Computed values

r²SCAN on HSE06 geometries gives a Hf$_{Al}$-V$_{N}$ pair in AlN (charge +1, spin 1/2, about Cs symmetry, nucleus: N with 4 Al at 1.87 to 1.90 Å, 3.61 Å from the atom with the most spin, mean of 2 alike) (remark: in a test radical the isotropic part was over 25% off the all-electron value) an isotropic ¹⁴N hyperfine coupling a of 19.5 MHz and an axial ¹⁴N hyperfine coupling b (A∥ = a + 2b) of 3.02 MHz.